Q: What does AM05 give for NbV3O10 [#1] (remark: doubtful: it includes the strain energy of another functional's geometry)?
A: The energy relative to the composition-weighted average of Nb2O5 and V2O5 in their C2/c forms is 4.501 meV atom⁻¹.

Q: What does AM05 give for Nb3VO10 [P1] (remark: doubtful: it includes the strain energy of another functional's geometry)?
A: The energy relative to the composition-weighted average of Nb2O5 and V2O5 in their C2/c forms is 10.99 meV atom⁻¹.